compound	case	theory	remark	ΔE_seg from a bulk W interstitial site (negative = attractive) [eV]
C at the Σ5 (001) twist grain boundary in bcc W	most stable interstitial site, one solute atom per 1.00 nm²	DFT-r2SCAN	this method missed its lab check	-3.87